{"compound": "Sc5AsSe4", "space_group": "Immm", "method": "r²SCAN", "electron-phonon resistivity at 300 K [μΩ·cm]": 36.0}
{"compound": "LaAgSeS", "space_group": "R-3m", "method": "r²SCAN and r²SCAN+rVV10", "ε_∞": 7.27, "ionic permittivity": 9.86, "refr. index": 2.70, "birefringence Δn": 0.028, "normal-incidence reflectance below the band gap": 0.211, "electronic polarisability [Å³ per formula unit]": 16.3}
{"compound": "orthorhombic SrCaGa₄O₈", "space_group": "Imm2, no. 44", "system": "p-type carriers", "method": "r²SCAN+SOC", "S at carrier concentration 1e+18 cm⁻³ and T = 300 K [μV/K]": 711, "S at carrier concentration 1e+19 cm⁻³ and T = 300 K [μV/K]": 512, "S at carrier concentration 1e+20 cm⁻³ and T = 300 K [μV/K]": 316, "S at carrier concentration 1e+21 cm⁻³ and T = 300 K [μV/K]": 132}
{"compound": "monoclinic HfZrTiPd₄As₄", "space_group": "Pm, no. 6", "system": "n-type carriers", "method": "HSE06+SOC", "peak τ-scaled power factor σS²/τ at room temperature [×10¹⁰ W/(m K² s)]": 2.0, "peak τ-scaled power factor σS²/τ at 600 K [×10¹⁰ W/(m K² s)]": 4.1, "peak τ-scaled power factor σS²/τ at 900 K [×10¹⁰ W/(m K² s)]": 3.9}